DFT-PBEsol predicts that Fe2GaP (P21) (+1.5% biaxial strain in the (001) plane) has a calculated band gap of 0.0 eV. DFT (LDA) gives a 2D sheet of HfSTe (+2% biaxial strain in its plane) a calculated band gap of 0.0 eV. DFT (r2SCAN) gives Ba2TiVO6 (P4/mmm, #123) (+2% uniaxial strain along [001]) a calculated band gap of 0.0 eV. DFT-PBEsol predicts that TiPtSi2 (Pmn2_1, #31) (-1.5% biaxial strain in the (001) plane) has a calculated band gap of 0.0 eV.